Ni₇PdSi₈ in P1̄, (001) surface plane, outermost layer Ni₃PdSi₄, subsurface Ni₄Si₄ / r2SCAN meta-GGA / WF: 4.79 eV